Calculated properties

According to phonons alone in PBEsol, at 300 K, tetragonal LiLaSbAs in P4/nmm has a mean free path of electrons at 300 K of 24.3 nm.